Calculated properties

We ran hybrid DFT (HSE06) on the V_C–V_C center in β-SiC and found that its binding energy (positive if they attract) (v_C(+2) + v_C(+2) → v_C–v_C(+4)) is -1.38 eV, its binding energy (positive if they attract) (v_C(+1) + v_C(+2) → v_C–v_C(+3)) is -0.09 eV, its binding energy (positive if they attract) (v_C(+1) + v_C(+1) → v_C–v_C(+2)) is 1.14 eV, its binding energy (positive if they attract) (v_C(0) + v_C(+1) → v_C–v_C(+1)) is 1.55 eV and its binding energy (positive if they attract) (v_C(0) + v_C(0) → v_C–v_C(0)) is 1.55 eV.

When the Cr_La defect in La₄SiO₈ [No. 62] (4c (0.01, 0.25, 0.01)) is calculated with r²SCAN with HSE06 band edges, the transition level above valence band (+3/+2) is 0.95 eV, the transition level below conduction band (+3/+2) is 4.75 eV, the transition level above valence band (+2/+1) is 1.83 eV, the transition level below conduction band (+2/+1) is 3.87 eV, the transition level above valence band (+1/0) is 2.75 eV and the transition level below conduction band (+1/0) is 2.95 eV.

We ran DFT (r2SCAN) on the (110) surface of YVO2(SeO3)2 [Aem2] (ending in O over O and O) and found that its filled surface states above valence top is 0.23 eV, its empty surface states below conduction bottom is 0.12 eV and its tensile surface stress averaged over directions is 0.4 N/m.

We ran DD-RSH-CAM on a vanadium-on-W antisite defect in WV₂O₈ [No. 8] and found that its transition level above valence band (0/-1) is 1.88 eV and its transition level below conduction band (0/-1) is 1.87 eV.